Simulation summary

We ran r²SCAN on B substituting for Ti in amorphous Ti$_{47}$N$_{33}$O$_{20}$ (mean over sites) (remark: not checked against measurements; a learned potential made the glass; only 2 sites gave a value; sites were chosen for an easy hop of the host's atom) and found that its energy barrier for hopping into an adjacent Ti vacancy is 0.61 eV.
When K substituting for Ti in amorphous TiN (mean over sites) is calculated with r²SCAN (remark: not checked against measurements; a learned potential made the glass; some hops end in hardly any well; sites were chosen for an easy hop of the host's atom), the energy barrier for hopping into an adjacent Ti vacancy is 0.71 eV.